Calculated properties

1. Na2BeSiO4 (P21/c), Si on Be's site, in the growth that favours it most: r2SCAN with HSE06 band edges (remark: further charges may be stable) ΔEf(q = +2) with the Fermi energy at the VBM -5.86 eV, ΔEf(q = +1) with the Fermi energy at the VBM -1.18 eV, ΔEf(q = 0) with the Fermi energy at the VBM 3.27 eV
2. titanium germanide (Ti₃Ge) (I4̄), (101) slab, Ti-terminated, with Ge beneath: DFT (r2SCAN) electron work function 3.79 eV